{"compound": "a-InGaZnO4 (cooling rate 3 K/ps)", "system": "O atom (bonded to 2 In, 1 Ga and 1 Zn; 3.68 Å from the defect) at an O vacancy (charge 0; the missing O was bonded to 1 In, 1 Ga and 2 Zn; nearest metals Ga at 1.6 Å, Zn at 1.9 Å, Zn at 2.5 Å, In at 2.5 Å and Ga at 3.5 Å)", "method": "HSE06 on r²SCAN geometries", "remark": "such values missed their lab check; a learned potential made the glass", "¹⁷O QCC (C_Q) [MHz]": -3.31}